{"formula": "alpha-SrSiO₃", "sg": "C2/c, #15", "case": "Mn_Si (site 2 of 2), 1 in 6", "xc": "r2SCAN", "cell spin magnetic moment [Bohr magnetons]": 3, "largest on-site spin moment [Bohr magnetons]": 2.407}
{"formula": "HNiOF", "sg": "R3m", "case": "Bi substituting for Ni, 1 in 7", "xc": "r2SCAN", "cell spin magnetic moment [Bohr magnetons]": 11, "largest on-site spin moment [Bohr magnetons]": 1.621}
{"formula": "Li₃IrO₄", "sg": "P1̄, #2", "case": "Na_Li (site 1 of 2), 1 in 18", "xc": "PBEsol", "cell spin magnetic moment [Bohr magnetons]": 0.000, "largest on-site spin moment [Bohr magnetons]": 0.809}
{"formula": "RbCuMnTe₂", "sg": "Imm2, #44", "case": "V_Mn×, 30-atom cell", "xc": "vdW-DF-cx", "cell spin magnetic moment [Bohr magnetons]": 3.003, "largest on-site spin moment [Bohr magnetons]": 4.060}